{"compound": "Y3Pb", "space_group": "Pm-3m, No. 221", "method": "GGA-PBE", "density ρ [g cm⁻³]": 6.71, "decomposition energy (negative if stable) [meV per atom]": 112, "cohesive energy per atom [eV/atom]": 4.16, "D(EF) [per eV per atom]": 1.38}
{"compound": "Cu2O grown at 700 °C (anion share 1) with Li at a doping level of 10^19.3 cm⁻³", "method": "VASP (PBEsol)", "acceptor ionisation energy [eV]": 0.145}
{"compound": "LiGdCu2As2", "space_group": "P-3m1, No. 164", "method": "r²SCAN", "ΔEf [eV/atom]": -0.8}
{"compound": "Ir2Si", "space_group": "Fm-3m, No. 225", "method": "GGA-PBE", "net magnetization [μB/atom]": 0.0}
{"compound": "Be3Ga7AlI16", "space_group": "P1", "system": "gap: HSE06, wavelength: 589, thickness: 500", "method": "r2SCAN+rVV10 with independent particles and HSE06's gap, at long wavelengths", "n(0) (IPA)": 2.33, "static birefringence Δn (IPA)": 0.042}
{"compound": "In2AsP (0.85 µm, 1e15 cm⁻³ doping)", "method": "GGA-PBEsol", "energy of formation from the binary constituents [meV per atom]": 5.9}
{"compound": "(0 0 1) Re4Ga3Si5 surface", "space_group": "P4mm, No. 99", "method": "RPBE", "RPBE-calculated carbon adsorption energy ΔE_C* [eV]": 2.47, "RPBE-calculated oxygen adsorption energy ΔE_O* [eV]": 0.01, "difference in energy of adsorption (C minus O) at the GGA-RPBE level [eV]": 2.46}
{"compound": "La7Pd3", "space_group": "P63mc, No. 186", "system": "point defect H_i", "method": "r²SCAN", "H binding energy (one added atom) [eV]": 0.85, "partial atomic volume of a single added H atom [Å^3]": 6.1, "change in total magnetic moment of the cell on adding one H atom [μB]": 0.00}